Calculations on Tl2MnCoBr6 [P-3m1] (+2.25% biaxial strain in the (0001) plane) with PBEsol yield a net spin moment of 0.80 μB per atom. With RPBE, we obtain for Li7VO6 [R3] a calculated minimum direct band gap of 1.868 eV.